DFT results

initially bare α-Al2O3(0001), after replacing 7.3 O per nm² by S, 1.37 nm² surface cell / r²SCAN+rVV10 (remark: a rebuilt layer, which a real surface needn't reach; from a provisional projection) / pre-modification ⟨ICOHP(Al–O)⟩ over unbroken backbonds of outward-displaced surface Al coordinated by 3 added S: -6.94 eV / mean ICOHP of unbroken Al–O backbonds after surface modification (lifted surface Al bound to 3 added S): -5.69 eV
clean SrO-terminated tetragonal SrTiO$_{3}$(001) surface after substitution of 2.5 O nm⁻² by 2 Cl each, 1.21 nm² surface cell / r²SCAN+rVV10 (remark: a rebuilt layer, which a real surface needn't reach; from a provisional projection) / average Ti-O back-bond ICOHP before surface modification (bonds that stay intact, surface Ti that receives 1 added Cl): -4.44 eV / final-state average ICOHP of the unbroken back bonds to O of surface Ti atoms having 1 added Cl neighbors: -5.10 eV